Computed values

* SmHfZr$_4$GeNbO$_{16}$ (P2, #3): r2SCAN meta-GGA (remark: 4f moments left out) net spin moment 0.00 μB/atom
* NbWGeSi3 (P4mm): r2SCAN meta-GGA average volume per atom 14.4 Å³/atom
* Ge$_3$W$_2$O$_{12}$ (R$\bar{3}$c, #167), (10$\bar{1}$4) facet: r2SCAN meta-GGA γ$_{surf}$ 0.57 J/m^2
* TcMo (P$\bar{3}$m1, #164), (10$\bar{1}$2) facet: r²SCAN+rVV10 WF 4.85 eV